First-principles data

Calculations on face-centered cubic Re with DFT (r2SCAN) yield a DOS near E<sub>F</sub> (about ±0.2 eV) of 0.789 states/eV per atom and an average v<sub>F</sub> of 7.756 10⁵ m/s.